Simulation summary

HSE06@PBE predicts that cubic lanthanum aluminate has a theoretical energy gap of 5.17 eV. As measured, LaAlO3 (perovskite, R-3c) has a band gap of 5.6 eV.